Simulation summary

tetragonal AgAuBr4Cl2Cs2 (I4/mmm), Se substituting for Cl, 1 in 8; hybrid DFT (HSE06); total spin magnetic moment of the cell: 1 Bohr magnetons